Calculated properties

| Formula | Space group | Functional | Density [g/cm³] | Energy above competing phases [meV/atom] | Cohesive energy [eV/atom] | States at Fermi level [per eV per atom] |
|---|---|---|---|---|---|---|
| CsSb2O6 | Fd-3m | r2SCAN+rVV10 | 5.71 | 86 | 4.18 | 0.23 |